DFT results

r²SCAN+rVV10 run on ZnAlPSe (space group Pmn2_1, orthorhombic), temperature: 300 finished: phonon thermal conductivity κph in the direction where it is highest, from the Boltzmann equation with r2SCAN at 300 K = 18.43 W/(m K), lattice contribution to the thermal conductivity at 300 K (directional average, single isotope per element, r2SCAN + BTE) = 16.65 W/(m K), four-phonon scattering rate of heat-carrying phonons normalized to their total rate at 300 K (Boltzmann equation, r2SCAN functional) = 9.5 %, MFP below which phonons contribute 50% of κ_lat at 300 K (r²SCAN, BTE) = 206.7 nm, aa component of the lattice thermal conductivity tensor at 300 K (BTE with r2SCAN force constants) = 18.43 W/(m K), b-axis lattice thermal conductivity at 300 K from the Boltzmann transport equation with r2SCAN = 13.97 W/(m K)
r2SCAN run on DyNiBi (space group F-43m, cubic) finished: phonon thermal conductivity κph in the direction where it is highest, from the Boltzmann equation with r2SCAN at 300 K = 10.48 W/(m K), lattice thermal conductivity enhancement on isotopic purification at 300 K (r2SCAN) = 0.95 %
r²SCAN+rVV10 run on CdGaSbS (space group R3m, rhombohedral) finished: phonon thermal conductivity κph in the direction where it is highest, from the Boltzmann equation with r2SCAN at 300 K = 12.74 W/(m K)
r2SCAN run on LaTeF (space group P6_3/mmc, hexagonal) finished: phonon thermal conductivity κph in the direction where it is highest, from the Boltzmann equation with r2SCAN at 300 K = 5.29 W/(m K)
r2SCAN run on TiSn2O6 (space group P4_2/mnm, tetragonal) finished: phonon thermal conductivity κph in the direction where it is highest, from the Boltzmann equation with r2SCAN at 300 K = 21.09 W/(m K)
r2SCAN run on Zn3BeS4 (space group I-42m, tetragonal), temperature: 300 finished: phonon thermal conductivity κph in the direction where it is highest, from the Boltzmann equation with r2SCAN at 300 K = 19.53 W/(m K), lattice contribution to the thermal conductivity at 300 K (directional average, single isotope per element, r2SCAN + BTE) = 19.97 W/(m K), four-phonon scattering rate of heat-carrying phonons normalized to their total rate at 300 K (Boltzmann equation, r2SCAN functional) = 10.0 %, MFP below which phonons contribute 50% of κ_lat at 300 K (r²SCAN, BTE) = 245.2 nm, aa component of the lattice thermal conductivity tensor at 300 K (BTE with r2SCAN force constants) = 18.39 W/(m K), b-axis lattice thermal conductivity at 300 K from the Boltzmann transport equation with r2SCAN = 18.39 W/(m K)
r2SCAN run on CdSiAsP (space group I2_12_12_1, orthorhombic) finished: phonon thermal conductivity κph in the direction where it is highest, from the Boltzmann equation with r2SCAN at 300 K = 9.20 W/(m K)
r2SCAN run on chalcopyrite CuGaS2 finished: phonon thermal conductivity κph in the direction where it is highest, from the Boltzmann equation with r2SCAN at 300 K = 12.01 W/(m K)
r2SCAN run on La2SnSe (space group R-3m), temperature: 300 (remark: without scattering by electrons; metallic, and in good metals electrons carry most of the heat; the lattice part leaves out scattering by electrons, so may be too high) finished: phonon thermal conductivity κph in the direction where it is highest, from the Boltzmann equation with r2SCAN at 300 K = 7.55 W/(m K), lattice contribution to the thermal conductivity at 300 K (directional average, single isotope per element, r2SCAN + BTE) = 7.58 W/(m K), aa component of the lattice thermal conductivity tensor at 300 K (BTE with r2SCAN force constants) = 7.55 W/(m K), b-axis lattice thermal conductivity at 300 K from the Boltzmann transport equation with r2SCAN = 7.55 W/(m K), κph ∥ c (300 K, BTE, r2SCAN) = 7.26 W/(m K)
r2SCAN run on SrV2O6 (space group Pbcn, orthorhombic) finished: phonon thermal conductivity κph in the direction where it is highest, from the Boltzmann equation with r2SCAN at 300 K = 3.93 W/(m K)
r²SCAN+rVV10 run on AgMg2GaS4 (space group Pmn2_1, orthorhombic), temperature: 300 finished: phonon thermal conductivity κph in the direction where it is highest, from the Boltzmann equation with r2SCAN at 300 K = 2.73 W/(m K), lattice contribution to the thermal conductivity at 300 K (directional average, single isotope per element, r2SCAN + BTE) = 2.71 W/(m K), four-phonon scattering rate of heat-carrying phonons normalized to their total rate at 300 K (Boltzmann equation, r2SCAN functional) = 18.4 %, MFP below which phonons contribute 50% of κ_lat at 300 K (r²SCAN, BTE) = 70.6 nm, aa component of the lattice thermal conductivity tensor at 300 K (BTE with r2SCAN force constants) = 2.68 W/(m K), b-axis lattice thermal conductivity at 300 K from the Boltzmann transport equation with r2SCAN = 2.64 W/(m K)
r2SCAN run on GaAl3P4 (space group P-43m, cubic) finished: phonon thermal conductivity κph in the direction where it is highest, from the Boltzmann equation with r2SCAN at 300 K = 48.99 W/(m K)
r2SCAN run on ZrSiO4 (space group I41/amd), temperature: 300 finished: phonon thermal conductivity κph in the direction where it is highest, from the Boltzmann equation with r2SCAN at 300 K = 24.15 W/(m K), lattice contribution to the thermal conductivity at 300 K (directional average, single isotope per element, r2SCAN + BTE) = 21.96 W/(m K), four-phonon scattering rate of heat-carrying phonons normalized to their total rate at 300 K (Boltzmann equation, r2SCAN functional) = 3.6 %, MFP below which phonons contribute 50% of κ_lat at 300 K (r²SCAN, BTE) = 54.1 nm, aa component of the lattice thermal conductivity tensor at 300 K (BTE with r2SCAN force constants) = 20.23 W/(m K), b-axis lattice thermal conductivity at 300 K from the Boltzmann transport equation with r2SCAN = 20.23 W/(m K) [observed: thermal conductivity 0.0401 W/(cm K) (zircon, single crystal, in the basal plane, 318.7 K, natural crystal with some impurity)]
r2SCAN run on CuZn2AlSe4 (space group I-42m, tetragonal) finished: phonon thermal conductivity κph in the direction where it is highest, from the Boltzmann equation with r2SCAN at 300 K = 8.60 W/(m K)
r2SCAN run on In2SiO5 (space group Pnnm, orthorhombic) finished: phonon thermal conductivity κph in the direction where it is highest, from the Boltzmann equation with r2SCAN at 300 K = 7.38 W/(m K)
r2SCAN run on MgZnS2 (space group Pna21), temperature: 300 finished: phonon thermal conductivity κph in the direction where it is highest, from the Boltzmann equation with r2SCAN at 300 K = 13.77 W/(m K), lattice contribution to the thermal conductivity at 300 K (directional average, single isotope per element, r2SCAN + BTE) = 13.02 W/(m K), r2SCAN four-phonon scattering fraction for heat-carrying modes at 300 K = 8.3 %, MFP below which phonons contribute 50% of κ_lat at 300 K (r²SCAN, BTE) = 180.9 nm, aa component of the lattice thermal conductivity tensor at 300 K (BTE with r2SCAN force constants) = 11.70 W/(m K), b-axis lattice thermal conductivity at 300 K from the Boltzmann transport equation with r2SCAN = 12.34 W/(m K)
r²SCAN+rVV10 run on Ga5As3S3 (space group Cm, monoclinic), temperature: 300, grain: 20 finished: phonon thermal conductivity κph in the direction where it is highest, from the Boltzmann equation with r2SCAN at 300 K = 14.06 W/(m K), lattice contribution to the thermal conductivity at 300 K (directional average, single isotope per element, r2SCAN + BTE) = 13.17 W/(m K), four-phonon scattering rate of heat-carrying phonons normalized to their total rate at 300 K (Boltzmann equation, r2SCAN functional) = 6.2 %, MFP below which phonons contribute 50% of κ_lat at 300 K (r²SCAN, BTE) = 172.6 nm, aa component of the lattice thermal conductivity tensor at 300 K (BTE with r2SCAN force constants) = 14.00 W/(m K), b-axis lattice thermal conductivity at 300 K from the Boltzmann transport equation with r2SCAN = 11.42 W/(m K)
r²SCAN+rVV10 run on CdIn2GeN4 (space group I-42m, tetragonal) finished: phonon thermal conductivity κph in the direction where it is highest, from the Boltzmann equation with r2SCAN at 300 K = 38.10 W/(m K)
r2SCAN run on Cd5TeS4 (space group I-4m2, tetragonal) finished: phonon thermal conductivity κph in the direction where it is highest, from the Boltzmann equation with r2SCAN at 300 K = 5.06 W/(m K), lattice contribution to the thermal conductivity at 300 K (directional average, single isotope per element, r2SCAN + BTE) = 4.50 W/(m K), four-phonon scattering rate of heat-carrying phonons normalized to their total rate at 300 K (Boltzmann equation, r2SCAN functional) = 26.8 %, MFP below which phonons contribute 50% of κ_lat at 300 K (r²SCAN, BTE) = 50.2 nm, aa component of the lattice thermal conductivity tensor at 300 K (BTE with r2SCAN force constants) = 5.06 W/(m K), b-axis lattice thermal conductivity at 300 K from the Boltzmann transport equation with r2SCAN = 5.06 W/(m K)
r2SCAN run on BaMg2S3 (space group C2/m, monoclinic), temperature: 300, grain: 20 finished: phonon thermal conductivity κph in the direction where it is highest, from the Boltzmann equation with r2SCAN at 300 K = 3.03 W/(m K), lattice contribution to the thermal conductivity at 300 K (directional average, single isotope per element, r2SCAN + BTE) = 2.32 W/(m K), four-phonon scattering rate of heat-carrying phonons normalized to their total rate at 300 K (Boltzmann equation, r2SCAN functional) = 8.4 %, MFP below which phonons contribute 50% of κ_lat at 300 K (r²SCAN, BTE) = 17.7 nm, aa component of the lattice thermal conductivity tensor at 300 K (BTE with r2SCAN force constants) = 2.18 W/(m K), b-axis lattice thermal conductivity at 300 K from the Boltzmann transport equation with r2SCAN = 3.03 W/(m K)
r²SCAN+rVV10 run on ZnSnSbP (space group Cc, monoclinic) finished: phonon thermal conductivity κph in the direction where it is highest, from the Boltzmann equation with r2SCAN at 300 K = 13.63 W/(m K)
r²SCAN+rVV10 run on HgIn4Te3 (space group I-42m, tetragonal), temperature: 300 (remark: without scattering by electrons; metallic, and in good metals electrons carry most of the heat; the lattice part leaves out scattering by electrons, so may be too high) finished: phonon thermal conductivity κph in the direction where it is highest, from the Boltzmann equation with r2SCAN at 300 K = 0.41 W/(m K), lattice contribution to the thermal conductivity at 300 K (directional average, single isotope per element, r2SCAN + BTE) = 0.39 W/(m K), aa component of the lattice thermal conductivity tensor at 300 K (BTE with r2SCAN force constants) = 0.41 W/(m K), b-axis lattice thermal conductivity at 300 K from the Boltzmann transport equation with r2SCAN = 0.41 W/(m K), κph ∥ c (300 K, BTE, r2SCAN) = 0.35 W/(m K)
r2SCAN run on Ca2ZrO4 (space group Pbca, orthorhombic), temperature: 300 finished: phonon thermal conductivity κph in the direction where it is highest, from the Boltzmann equation with r2SCAN at 300 K = 5.11 W/(m K), lattice contribution to the thermal conductivity at 300 K (directional average, single isotope per element, r2SCAN + BTE) = 4.72 W/(m K), four-phonon scattering rate of heat-carrying phonons normalized to their total rate at 300 K (Boltzmann equation, r2SCAN functional) = 8.8 %, MFP below which phonons contribute 50% of κ_lat at 300 K (r²SCAN, BTE) = 24.1 nm, aa component of the lattice thermal conductivity tensor at 300 K (BTE with r2SCAN force constants) = 5.11 W/(m K), b-axis lattice thermal conductivity at 300 K from the Boltzmann transport equation with r2SCAN = 4.40 W/(m K)
r2SCAN run on CdCN2 (space group R-3m, rhombohedral) finished: phonon thermal conductivity κph in the direction where it is highest, from the Boltzmann equation with r2SCAN at 300 K = 8.66 W/(m K)
r2SCAN run on LaCdSbO (space group P4/nmm, tetragonal) finished: phonon thermal conductivity κph in the direction where it is highest, from the Boltzmann equation with r2SCAN at 300 K = 2.74 W/(m K)
r²SCAN+rVV10 run on Mg3HgO4 (space group Pmn2_1, orthorhombic) finished: phonon thermal conductivity κph in the direction where it is highest, from the Boltzmann equation with r2SCAN at 300 K = 13.35 W/(m K)
r²SCAN+rVV10 run on Li2SiSe3 (space group Cc) finished: phonon thermal conductivity κph in the direction where it is highest, from the Boltzmann equation with r2SCAN at 300 K = 4.49 W/(m K)
r2SCAN run on Ca3(BO3)P (space group P6_3/mmc, hexagonal) finished: phonon thermal conductivity κph in the direction where it is highest, from the Boltzmann equation with r2SCAN at 300 K = 3.64 W/(m K)
r2SCAN run on AgCuCdSiS4 (space group I-4, tetragonal) finished: phonon thermal conductivity κph in the direction where it is highest, from the Boltzmann equation with r2SCAN at 300 K = 1.78 W/(m K)
r2SCAN run on Li6UO6 (space group R-3m, rhombohedral) finished: phonon thermal conductivity κph in the direction where it is highest, from the Boltzmann equation with r2SCAN at 300 K = 10.88 W/(m K)
r2SCAN run on Mg5VN5 (space group Pbcm, orthorhombic) finished: phonon thermal conductivity κph in the direction where it is highest, from the Boltzmann equation with r2SCAN at 300 K = 5.82 W/(m K)
r2SCAN run on Li2SiO3 (space group Cmc2_1, orthorhombic) finished: phonon thermal conductivity κph in the direction where it is highest, from the Boltzmann equation with r2SCAN at 300 K = 16.25 W/(m K)